Computed values

MoF6 adsorbed on the Si-terminated Mo3Si(110) surface pre-covered by 14.8 F nm⁻², 1.35 nm² surface supercell
functional: rev-vdW-DF2
remark: the surface itself rearranges; the layer has a lower arrangement that the search missed; may include a further rebuilding of the surface
shortest interfacial F–Mo bond, adsorbate F to surface Mo: 2.18 angstrom
longest Mo–F bond in the adsorbed species: 2.08 angstrom